amorphous SiO2 film surface with an areal OH density of 4.1/nm², methoxo(methyl)bis(methylcyclopentadienyl)hafnium adsorbed, supercell area of 1.45 nm² | r2SCAN+rVV10 (remark: not checked against measurements; one patch of a glass that a learned potential made; the reference surface relaxed to a lower form; the slab has a lower form) | ΔE_ads for the molecularly adsorbed state (negative = stable) -1.55 eV